When the Al₂Fe₄NbTa (112̄0) surface (R3̄m) (6.3 Å thick) is calculated with optB88-vdW (remark: doubtful: it includes the strain energy of another functional's geometry), the surface energy is 2.94 J/m².
When a neutral Se vacancy (site 1 of 2) in 4H-SnSe2 (P63mc) (under -3% of biaxial strain in the (0001) plane, 24-atom cell, Se-rich) is calculated with SCAN (remark: doubtful: it includes the strain energy of another functional's geometry), the formation energy is 1.31 eV.
We ran DFT-PBEsol on neutral antisite manganese on the bismuth sublattice in a sheet of Bi₂MnTe₄ (cell size N_atoms = 28) and found that its height between the outermost atoms is 10.74 Å, its mean outward shift of the defect site's first shell of neighbours is -0.257 Å and its largest shift of a host atom is 0.412 Å.
When Co4HfZrSiGe3 (Amm2) is calculated with DFT-PBEsol, the volume is 13.9 Å³ per atom.
We ran MACE-MPA-0 (machine-learned potential) on RuIr (Pmmn) and found that its formation energy is -0.04 eV per atom.
When lead on the antimony site (site 1 of 2) in Ge₂Sb₂Te₅ (Cm) (site fraction 1/8) is calculated with DFT-PBE (remark: doubtful), the substitution energy is -0.23 eV.
When the NbSiC₂ (112̄0) surface (P6₃mc) (8.0 Å thick) is calculated with DFT-PBEsol, the mean distance to the nearest neighbour is 1.903 Å, the distance between the film's outermost nuclei is 6.584 Å and the shortest distance between two atoms is 1.813 Å.
We ran DFT (LDA) on Co₃Sr₂BaO₆ (C2) and found that its net magnetic moment is 0.74 μB per atom.
We ran SCAN on SiGe₂N₄ (P2₁/m) (remark: doubtful: it includes the strain energy of another functional's geometry) and found that its energy of mixing from Ge3N4 and Si3N4 in the P63/m structure is 8.747 meV/atom.
We ran DFT-PBEsol on the PdPTe (010) surface (Cm) (5.4 Å thick) (remark: doubtful: it includes the strain energy of another functional's geometry) and found that its surface energy is 0.80 J/m².
When the zinc-blende SnC (110) surface (8.9 Å slab, dangling bonds saturated with H) is calculated with DFT-r2SCAN, the ionization potential is 4.67 eV.
When a neutral missing arsenic atom in ThCr2Si2-type Pd₂BaAs₂ (25 atoms per supercell, pure elements as reference) is calculated with DFT-r2SCAN (remark: doubtful: it includes the strain energy of another functional's geometry), the formation energy is 0.77 eV.
When a 2D form of MnCl₃ (P3₂12) (2-layer) is calculated with DFT (LDA) (remark: not the ground state), the electron affinity is 6.53 eV.
We ran DFT-PBE on a slab model of the (101̄1) surface of Ga₂La (with a thickness of about 9 Å) and found that its work function is 3.74 eV.
When the Sn₄Cu₃Au (010) surface (C2/m) (8.4 Å thick) is calculated with DFT-PBEsol, the surface energy is 0.95 J/m².
When molybdenum on the tungsten site in WTi₃CN (Imm2) (doped with 20% molybdenum) is calculated with DFT-PBE, the density of states within about 0.4 eV of the Fermi level is 0.518 states/eV per atom.
We ran SCAN on the AlGa₂In₂As₅ (010) surface (Cm) (8.2 Å thick) and found that its ionization potential is 5.20 eV.
When a neutral missing nitrogen atom (next to 1 Si) in Zr₃Si₃N₈ (R3) (cell size N_atoms = 28) is calculated with DFT-r2SCAN, the net spin moment of the cell is 1 μB and the largest spin moment on one atom is 0.242 μB.
We ran DFT-PBEsol on a neutral missing gallium atom (6-fold site) in alpha-Ga₄GeO₈ (cell size N_atoms = 26) and found that its net spin moment of the cell is 3 μB and its largest spin moment on one atom is 0.541 μB.
When ZrCo2 (Fd-3m) is calculated with MS2, the density of states within about 0.4 eV of the Fermi level is 1.188 states/eV per atom.
When HfSnTe3S (Pm) is calculated with DFT (LDA), the density of states within about 0.4 eV of the Fermi level is 0.362 states/eV per atom and the energy of mixing from HfSnS4 and HfSnTe4 in the P2/m structure is -21.96 meV/atom.
When the Hg₃Li (0001) surface (P6₃/mmc) (9.4 Å thick) is calculated with rev-vdW-DF2 (remark: doubtful: it includes the strain energy of another functional's geometry), the surface energy is 0.45 J/m².
We ran DFT-r2SCAN on the (11-20) surface of TaNbN2 (P-6m2) (7.4 Å film) and found that its density of states within about 0.2 eV of the Fermi level is 0.487 states/eV per atom.
We ran r2SCAN+D3(BJ) on a 2D form of α-HgI₂ (3-layer) and found that its hole mass (harmonic mean over directions) is 0.601 m_e.